DFT results

Crystal & Symmetry & Theory & Remark & Largest atomic moment [μB] & Magnetisation [T] & Size of the spin polarisation at Fermi level [%] & Lead of parallel spins over the best other order [meV per magnetic atom] \\
\hline
BiScZr$_2$ & I$\bar{4}$ & r2SCAN & the magnetic order is undecided & 0.18 & 0.05 & 22 & 2 \\